Calculated properties

crystal & space group & case & functional & remark & result \\
\hline
ZnO(0001) (wurtzite, hydroxylated, 5.6 bridging OH/nm²) & - & surface O atom (bonded to H and 3 Zn; 0.1 Å above the adsorbate-free surface's top heavy atom) beside intact adsorbed iPrOH, surface concentration Γ = 0.92 nm⁻² & PBEsol ΔSCF on r2SCAN+rVV10 geometries & the slab has an unscreened polarization field; the slab's own field lowers the top's lines by roughly 0.2 eV against the substrate's; at best metastable, as a reacted form is lower; a bond of the surface opens & O 1s binding energy (referenced to the vacuum level of the adsorbate-free surface, calibrated to one measured line) 534.53 eV; O 1s relative binding energy (substrate line set to zero) 1.00 eV \\
hydrogen diffusion toward the stepped Rh(211) surface from below & - & adsorbed H at 15.5 nm⁻² (11/cell), least-bound atom only, rest left on the surface, outward from its best site 2.15–4.3 Å into the slab to its best site in the top 2.15 Å, tunnelling omitted & r2SCAN+rVV10 + harmonic transition-state theory on rescaled rev-vdW-DF2 geometries and vibrations & not checked against measurements; the slab may have a lower magnetic state & log10 k (k in s⁻¹) at 200 °C 8.0; log10 k (k in s⁻¹) at 300 °C 8.8; log10 k (k in s⁻¹) at 400 °C 9.4 \\
initially bare amorphous HfO2, with O replaced by 2 Cl at 5.0 per nm² & - & recoil ejection of HfCl4 from the surface, kick along the outward surface normal applied to HfCl4 as a unit, bridging ligands included, 1 Hf-O, 1 Hf-Cl and 1 Cl-Hf surface bonds, Hf 1.94 Å beneath the topmost atom, 1.19 nm² supercell, T = 0 K & RPBE on r2SCAN geometries & not checked against measurements; a learned potential made the glass & ΔE for removal of neutral HfCl4 to infinity (all atoms frozen) 2.38 eV \\
rutile germanium dioxide & - & Ir substituting for Ge, spin magnetic moments of 1 and 0 μB in charge states 0 and -1, respectively & r²SCAN & such energies were too low in their lab check & E_opt (vertical), electron photoionization to the conduction band from charge -1 1.08 eV; vertical emission energy for radiative capture of a hole by the defect in charge state -1 1.42 eV \\
amorphous In-Ga oxide (In:Ga = 2:1) & - & In atom (bonded to 6 O; to 5 O without the defect; 3.57 Å from the defect) at an O vacancy with one H 2.8 Å away (charge -1; as H on metal; the missing O was bonded to 2 In and 2 Ga; the metals nearest to the vacant site are In at 1.8 Å, Ga at 1.9 Å, In at 2.2 Å, Ga at 2.5 Å and Ga at 3.6 Å) & LAK on r2SCAN geometries & such values missed their lab check, which had only other elements; a learned potential made the glass; metals trap two of the electrons, and in HSE06 such forms are almost never as stable as charge +1; includes a lasting rearrangement of the glass & ¹¹⁵In C_Q -172 MHz \\
(H2)_i in a-InGaZnO4 & - & mean of void-adjacent sites & HSE06 (relaxed in HSE06) & a learned potential made the glass; not checked against measurements & minimum activation energy for a single H2 diffusion jump in the 0 charge state 0.80 eV \\
the gas-phase dissociative ionization e⁻ + AlCl2(dmae) → AlCl2⁺ + dmae + 2 e⁻ & - & dmae: 2-dimethylaminoethoxo & CCSD(T)//ωB97X-D3(BJ) & not checked against measurements & thermodynamic energy threshold E_thr at 0 K 14.13 eV \\
amorphous In-Zn oxide (In:Zn = 2:1) & - & In atom (bonded to 6 O; to 5 O without the defect; 2.85 Å from the defect) at interstitial H (charge +1; as a hydroxyl; nearest metals In at 2.6 Å, In at 2.6 Å, In at 2.9 Å, In at 3.4 Å and In at 3.5 Å) & r²SCAN & not checked against measurements; a learned potential made the glass; without the cell's charged background, about 0.2 eV higher per unit of positive charge; with the core hole its sign may differ & initial-state contribution to the In 1s binding energy shift from the average over In atoms in the defect-free film 0.17 eV; defect-induced initial-state shift in the In 1s binding energy of the same atom 0.26 eV \\
the aqueous cleavage of the Sn-O bond of Sn(CH3)(OH)2-OSn(OH)2CH3 (a cluster model of a tin-oxo resist) by water (helped by NH3) & - & 3 further explicit waters, etchant at 1 mol/L, hydrolysis & r2SCAN-D4/SMD//B3LYP-D4 & this method missed its lab check; the metal has fewer neighbors than in many solids, so may react far more easily than its film; the metal may hold too few waters; ωB97M-V's barriers on metals are below measured ones; forms with a further bridge, which can be much lower, were left out & Gibbs free energy barrier at 25 °C (largest rise from the reactants or any preceding minimum) 31.0 kJ/mol; lg(k/s⁻¹) per bond from Eyring theory at 25 °C and c(etchant) = 1 mol/L 7.4 \\
single Al adatom at a square-microfacet (A-type) step on the Ag(111) surface & - & - & transition-state theory on PBEsol with r2SCAN+rVV10's prefactor & the same calculation in r2SCAN+rVV10 missed its lab check on barriers; the adatom is metastable, as it's lower once it enters or rearranges the surface & step-down hop rate per path at 25 °C 280000 s⁻¹; step-down hop rate per path at 100 °C 7.4e+06 s⁻¹; step-down hop rate per path at 250 °C 3.1e+08 s⁻¹; step-down hop rate per path at 400 °C 2.4e+09 s⁻¹ \\
pristine Mo(110) & - & Cl atom (bonded to Si) of intact adsorbed SiMeCl3, surface concentration Γ = 0.89 nm⁻² & PBEsol ΔSCF on r2SCAN+rVV10 geometries & its lab check passed, but had no case like this; at best metastable, as a reacted form is lower; the hole is probably overscreened in this small cell; a charge-transfer final state, so the main line may lie higher & Cl 2p3/2 binding energy (referenced to the Fermi level, calibrated to one measured line) 200.69 eV \\
atomic O adsorbed on Al-terminated γ-TiAl(110) precovered with 17.5 Al per nm² & - & surface cell area 1.37 nm² & RPBE//rev-vdW-DF2 & the same calculation in rev-vdW-DF2 missed its lab check on clean surfaces & formation energy (reference species: H2O(g), H2(g)) -1.51 eV; ΔE_ads relative to the clean surface (positive = weaker adsorption) -0.02 eV \\
amorphous Ru70Ta30 with one Ru atom replaced by La & - & averaged over sites & PBEsol on r2SCAN geometries & not checked against measurements; a learned potential made the glass; some hops differ from the host atom's; only 1 site gave a value; sites were chosen for an easy hop of the host's atom & attractive interaction energy with a neighbouring Ru vacancy (negative if repulsive) 2.46 eV \\
Ce-substituted perovskite SrHfO3 (1 Ce on Hf sites per 8 formula units) & - & P-1, fully optimized at zero pressure, pseudocubic axes ordered a ≤ b ≤ c, single-domain fixed-cell response at 0 K & r2SCAN+rVV10 with PBEsol's Born charges and ε∞ & this method missed its lab check & ⟨εs⟩ 29.1; zero-frequency relative permittivity along a 31.1; static relative permittivity along the b axis 27.7; c-axis static dielectric constant 28.5 \\
zircon-type ZrSiO4 & - & N substituting for O complexed with N substituting for O, charge 0, atom: N with 1 N at 1.52 Å, 1 Si at 1.74 Å and 2 Zr at 2.24 to 2.27 Å, part of the defect & r2SCAN ΔSCF & such values missed their lab check & N 1s core-level binding energy shift relative to substitutional N on the O site in charge state -1 2.79 eV; initial-state term of ΔEB(N 1s) (reference: N on the O site, defect charge -1) 2.65 eV; N 1s XPS shift due to final-state effects (referenced to nitrogen substituting for oxygen in the -1 charge state) 0.14 eV \\
ZnSe (F-43m) with As on 6.25% of the Se sites (1.4×10²¹ cm⁻³) & - & periodic array of neutral dopants, at the undoped r2SCAN lattice, no spin-orbit coupling & TASK on r2SCAN geometries & not checked against measurements & shift of the lowest VBM sublevel (doped − undoped) -0.480 eV; lowest-sublevel spectral weight of the split valence band edge Ev 19 %; valence band edge shift due to doping (second split component from the bottom) 0.314 eV; spectral weight of the second-lowest sublevel of the split valence band edge 80 % \\
aqueous cleavage of the Si-Si bond of SiF-Si at a corner of a ten-atom cage cut from silicon and capped with H, as on a (111) face (a cluster model of silicon) by HF with H3O⁺ & - & 1 M pre-complexed etchant, +3 explicit H2O, associative route & r2SCAN-D4/SMD//B3LYP-D4 & this method missed its lab check; the change with temperature is unreliable & base-10 logarithm of the per-bond Eyring rate in s⁻¹ at 80 °C and a pre-associated etchant concentration of 1 mol L⁻¹ -7.5 \\
attack of H3PO4(aq) that breaks the Si–N bond of SiF3-N(SiH3)2 (a cluster representing silicon nitride) & - & associative pathway, 4 additional explicit waters, etchant concentration 1 mol/L & LC-ωPBE-D3(BJ)/SMD//B3LYP-D4 & this method missed its lab check & Gibbs free energy of the reactant complex relative to the separated reactants at 25 °C 24.5 kJ/mol; first transition-state free energy referenced to the reactants at infinite separation (silicon–oxygen bond formation, 25 °C) 26.2 kJ/mol; ΔG of the first intermediate (adduct) vs. separated reactants at 25 °C -3.3 kJ/mol; Gibbs energy ΔG of transition state 2 (transfer of hydrogen) relative to the infinitely separated reactants at 25 °C 26.6 kJ/mol; G(INT2, adduct) − G(separated reactants) at 25 °C 12.7 kJ/mol; ΔG(TS3, Si–N cleavage) vs. separated reactants at 25 °C 19.2 kJ/mol \\
beta-silicon nitride & P63/m & N vacancy complexed with Al substituting for Si, N site with Si coordination number 3 and average bond distance 1.74 Å, supercell moment 1 μB for charge -1, 0 μB for charge -2 & HISS & the pair isn't bound at some charges; such values missed their lab check & vertical emission energy for radiative electron capture at charge state -1 1.14 eV; E_opt (vertical), electron photoionization to the conduction band from charge -2 3.08 eV; vertical emission energy for radiative capture of a hole by the defect in charge state -2 3.55 eV; vertical absorption energy for exciting a valence band electron to the defect at charge -1 5.49 eV \\
bilayer GaSe (parallel, AbbA BccB stacking) & - & biaxial strain ε = +4%, site order: bottom to top, uppercase = anion & rev-vdW-DF2 in Quantum ESPRESSO on VASP's geometries & not checked against measurements & electrostatic potential offset between vacuum plateaus (top minus bottom) -12.6 mV \\
bare (100)-oriented MgO surface & - & ordered monolayer of the sulfonic acid C18H38O3S (R-SO3H → RSO3* + H*, R = octadecyl, H* on a surface anion), grafting density 4.55 molecules/nm², 2 per simulation cell & rev-vdW-DF2 & - & number of gauche defects in the tails 0 per cell; ⟨N_bonds⟩ (molecule–surface) 2 per molecule; average O–Mg bond length (molecule–surface) 2.05 Å \\
AlN(10-10) fully covered with Al–NH2 and N–H groups (one adsorbate per top-layer Al or N) & - & band of the C-C stretch of CH3 bonded to C (mixed with the rock of CH3 bonded to C; the higher in wavenumber of 2 such; 2 modes per cell) at the reacting site after the step N-H* + Hf(NEtMe)4 → N-Hf(NEtMe)3* + HNEtMe, cell area 0.9 nm² & r2SCAN+rVV10 & noisy force constants; the product may have lower forms & harmonic freq. (intensity-weighted avg.) 1057 cm-1 \\
clean (0001) surface of hexagonal La2O3 & - & Br atom (bonded to 2 La of the surface; accepting an H bond from O) of reacted HBr (split into Br (on La) and H (on O)), surface concentration Γ = 0.83 nm⁻² & HSE06 ΔSCF on r2SCAN+rVV10 geometries & not checked against measurements; other products may be lower; a little less sure, as it converged slowly & chemical shift ΔEb of the bromine 3d5/2 binding energy relative to bromine bonded to hydrogen in HBr vapour -4.46 eV \\
La/Mo co-substituted ZrO2 (monoclinic, P21/c) with cation fractions of 12.5% and 6.25%, respectively & - & 0 GPa, Zr26La4Mo2O64 quasirandom supercell, single configuration & HSE06 on r2SCAN+rVV10 geometries & not checked against measurements; the monoclinic phase is strongly distorted & energy of the highest filled state with respect to the polar Pca2_1 phase's, with the anions as the alignment reference -0.10 eV; conduction-band offset relative to the polar Pca21 phase (anion-aligned) 0.03 eV \\
V2AlC (vanadium aluminum carbide) & P63/mmc & Na diffusion by exchange with a vacancy, substituting for Al, as a complex with a vacant Al site & r²SCAN & not checked against measurements; activation energies built on it missed their lab check & migration barrier within the (001) plane 0.84 eV; energy of the highest solute–vacancy exchange transition state above the lowest-energy solute–vacancy pair 0.45 eV \\
one Se atom on freestanding O-doped porous graphene (one C₆ ring removed, O substituting for the 6 rim atoms) & - & where the atom lands & r2SCAN+rVV10 & - & wavenumber of the guest's highest vibration in the harmonic approximation (sheet immobilised) 227 cm-1; ω_harm of the guest (2nd highest mode, fixed sheet) 116 cm-1; wavenumber of the guest's 3rd highest vibration in the harmonic approximation (sheet immobilized) 115 cm-1 \\
uncovered GaAs (110) crystal face & - & etch step (*As)2(*AsCl)GaCl → the surface without it + GaCl(g) (GaCl leaving; once the site has reacted with 1 Cl2), 1.35 nm² surface cell & RPBE//r2SCAN+rVV10 & not checked against measurements; a spin crossing wasn't calculated; it's only for a move to another site; the saddle may be that of another motion & overall energy barrier (largest increase from any state to a subsequent one, including desorption) 2.00 eV \\
a-InGaZnO (In:Ga:Zn = 1:4:1) & - & Ga atom (bonded to 4 O; 3.34 Å from the defect) at interstitial H (charge -1; as H on metal; nearest metals Ga at 1.7 Å, Zn at 1.9 Å, Zn at 2.6 Å, Ga at 3.1 Å and Ga at 3.3 Å) & HSE06 on r2SCAN geometries & such values missed their lab check; a learned potential made the glass; usually not the lowest form at this charge & nuclear quadrupole coupling constant C_Q of ⁷¹Ga 10.7 MHz \\
In2O3 with an amorphous structure & - & reaction In-O + HBr → In-Br + H-O of one molecule with one In-O bond, at one 2.24 Å bond chosen for a low-lying TS, where the attacked In has 5 O neighbors and the leaving O has 4 In, at 97°, 101° and 135° to the bond & r2SCAN on r2SCAN+rVV10 geometries & the same calculation in r2SCAN+rVV10 missed its lab check on reaction energies; a learned potential made the glass; other bonds change too; the search is unsure in glasses with a metal; the molecule falls apart with no barrier & E(product) − E(empty glass) − E(free molecule) 1.10 eV \\
amorphous In-Ga-Zn oxide (In:Ga:Zn = 3:1:1) & - & Ga atom (bonded to 4 O at 1.82 to 1.86 Å), defect-free, quenched sample 8 & HSE06 on r2SCAN geometries & such values missed their lab check; a learned potential made the glass & nuclear quadrupole coupling constant C_Q of ⁷¹Ga 15.4 MHz \\
Mo2C (dimolybdenum carbide) & Pbcn & interstitial In diffusion, b > c > a & r²SCAN & - & indium Bader net charge in the minimum-energy state 0.13 e; local magnetic moment on In in the most stable configuration 0 μB; relaxation volume Ω_rel of the lowest-energy state 20.1 Å³; minimum In-Mo distance in the ground state 2.52 Å; minimum In-C distance in the ground state 2.59 Å \\
otherwise clean Si(001)-2×1 & - & reaction CH3* → CH2* + H* (decomposition of an adsorbed fragment; the group's H moves to a surface Si atom that is bonded to its site, and its C atom bonds to a surface Si atom that is bonded to its site) at neighbouring atoms of two dimers in one row (Si-CH3 and Si-H), 2.36 nm² supercell & r2SCAN+rVV10 & not checked against measurements & reaction energy (to the product, at the best site found) -0.07 eV \\